DFT results

NiMoO3 in R-3, no. 148, (0001) in-plane biaxial strain of +1%
functional: PBEsol+DMFT
largest long-lived d-shell local moment in the paramagnetic state: 1.741 μB
largest instantaneous d-shell magnetic moment: 1.846 μB

RhPt2 in P-3m1, no. 164
functional: PBEsol+DMFT
largest long-lived d-shell local moment in the paramagnetic state: 0.241 μB
largest instantaneous d-shell magnetic moment: 1.307 μB
ratio of the quasiparticle effective mass to the band mass: 1.128

CrAu3 in Pm-3m, no. 221
functional: PBEsol+DMFT
largest long-lived d-shell local moment in the paramagnetic state: 4.532 μB
largest instantaneous d-shell magnetic moment: 4.587 μB

TiCoAl5 in P4/mmm, no. 123
functional: PBEsol+DMFT
largest long-lived d-shell local moment in the paramagnetic state: 0.150 μB
largest instantaneous d-shell magnetic moment: 1.657 μB
ratio of the quasiparticle effective mass to the band mass: 1.150

Pt2CoNi in C2/m, no. 12
functional: PBEsol+DMFT
largest long-lived d-shell local moment in the paramagnetic state: 1.646 μB
largest instantaneous d-shell magnetic moment: 1.910 μB
ratio of the quasiparticle effective mass to the band mass: 3.620

V2Al3 in C2/m, no. 12
functional: PBEsol+DMFT
largest long-lived d-shell local moment in the paramagnetic state: 0.188 μB
largest instantaneous d-shell magnetic moment: 1.897 μB
ratio of the quasiparticle effective mass to the band mass: 1.267

ordered MnS0.25Se0.25Te0.5 in R3m, no. 160, at the lattice parameters of Zn4SSeTe2
functional: PBEsol+DMFT
largest long-lived d-shell local moment in the paramagnetic state: 4.346 μB
largest instantaneous d-shell magnetic moment: 4.404 μB

TiV4W in F-43m, -2% biaxial strain in the (001) plane
functional: PBEsol+DMFT
largest long-lived d-shell local moment in the paramagnetic state: 0.198 μB
largest instantaneous d-shell magnetic moment: 1.861 μB
ratio of the quasiparticle effective mass to the band mass: 1.183

Pd6InSb in P-6m2
functional: PBEsol+DMFT
largest long-lived d-shell local moment in the paramagnetic state: 0.016 μB
largest instantaneous d-shell magnetic moment: 0.678 μB
ratio of the quasiparticle effective mass to the band mass: 1.035

TiPt5P in P4/mmm, +2.25% shear strain between [110] and [001]
functional: PBEsol+DMFT
largest long-lived d-shell local moment in the paramagnetic state: 0.212 μB
largest instantaneous d-shell magnetic moment: 1.562 μB
ratio of the quasiparticle effective mass to the band mass: 1.108

NbTi3CN3 in P3m1, no. 156
functional: PBEsol+DMFT
largest long-lived d-shell local moment in the paramagnetic state: 0.214 μB
largest instantaneous d-shell magnetic moment: 1.631 μB
ratio of the quasiparticle effective mass to the band mass: 1.233

TaCo2Al2 in Fmmm
functional: PBEsol+DMFT
largest long-lived d-shell local moment in the paramagnetic state: 0.697 μB
largest instantaneous d-shell magnetic moment: 1.510 μB
ratio of the quasiparticle effective mass to the band mass: 2.272